Calculated properties

[r2SCAN on r2SCAN+rVV10 geometries] clean GaN(10-10), surface Ga atom (bonded to 3 N; 0.3 Å below the surface's top heavy atom; one of 6 alike): Bader charge on Ga in the ground state = 1.50 e, net Bader charge of the core-ionized gallium atom, core-hole charge included = 1.75 e